Computed values

r2SCAN meta-GGA predicts that an In atom (bonded to 6 O; 3.40 Å from the defect) at interstitial H (charge +1; as a hydroxyl; nearest metals Ga at 2.5 Å, Zn at 2.7 Å, In at 2.9 Å, Ga at 3.0 Å and In at 3.0 Å) in InGaZnO4 in a low-density amorphous state at 5.24 g/cm³ (remark: such values missed their lab check, which had only other elements; a learned potential made the glass) has a ¹¹⁵In C_Q of 316 MHz and an electric field gradient asymmetry parameter of 0.56.